DFT results

The (110) surface of CaScHf2N4 (space group Imma) (11.4 Å film) was studied in r2SCAN+D3(BJ)-ATM, where its work function equals 1.9 eV. Within HSE06, a Va_Cu[0] center in CuAsO₄ (space group C2/c) (pure-element reservoirs, 36-atom supercell) is found to have a defect formation energy of 6.9 eV. Within N12, SrFe₂P₄ (space group I4/mmm) is found to have a density of states within about 0.4 eV of the Fermi level of 0.574 states/eV per atom. Ag₂Al₂TeSe₃ (space group C2) was studied in PET-MAD-S 1.6+D3(BJ) (machine-learned potential), where its bulk modulus equals 54 GPa. Within r2SCAN, Ti₂ZnGa (space group P4/mmm) is found to have a lattice constant a of 4.002 Å and a lattice constant c of 3.823 Å. Within MS-PBEl, Nb₂WSi₂ (100) (space group P4/mbm) (film 6.6 angstroms in thickness) (remark: doubtful: it includes the strain energy of another functional's geometry) is found to have a surface energy of 2.5 J/m2. Within MACE-MPA-0 (machine-learned potential), Ir substituting for Ta in Ta2AlC MAX phase (space group P63/mmc) (1 in 16) is found to have a substitution energy of 1.8 eV. L12 TaRh₃ was studied in PBEsol+DMFT, where its largest lasting moment of a d shell in the paramagnet equals 0.058 μB, its largest instantaneous moment of a d shell equals 1.263 μB and its mass enhancement of the quasiparticles equals 1.130. Within r2SCAN, LaYBiTe (11-20) (space group R3m) (film 9.0 angstroms in thickness) is found to have a surface energy of 0.9 J/m2. Within r2SCAN, Be substituting for Cu in chalcopyrite CuGaS2 (space group I-42d) (1 in 8) is found to have a substitution energy of 0.6 eV. Within r2SCAN, an In_Mo center (site 2 of 2) in Zn₃Mo₂O₉ (space group P2₁/m) (1 out of 4) is found to have a net spin moment of the cell of 3 μB and a largest spin moment on one atom of 0.829 μB. Within PBEsol, Mg₂WMoO₆ (space group R3) is found to have a density of states within about 0.4 eV of the Fermi level of 0.399 states/eV per atom, a spin polarisation near the Fermi level of -28.53 % and a largest spin moment on one atom of 1.309 μB. A Va_Ti[0] center (site 2 of 2) in Ti₄C₂AsP (space group P-6m2) (supercell size: 32 atoms) was studied in r2SCAN, where its mean outward shift of the defect site's first shell of neighbours equals 0.119 Å and its largest shift of a host atom equals 0.119 Å. Ti₆Cu₄InPb₅ (space group Amm2) was studied in r2SCAN, where its density equals 9.484 g/cm³, its mean distance to the nearest neighbour equals 2.733 Å, its lattice constant a equals 6.250 Å, its lattice constant b equals 12.88 Å, its lattice constant c equals 7.363 Å and its mean distance from In to its 12 nearest neighbours equals 3.019 Å. Within PET-MAD-S 1.6 (machine-learned potential), ScRh₄ (space group I4/m) (remark: without LO-TO splitting) is found to have a top optical phonon of 242 cm-1. CaIrIn₄ (001) (space group Pmma) (film 7.4 angstroms in thickness) was studied in PBEsol, where its work function equals 3.5 eV.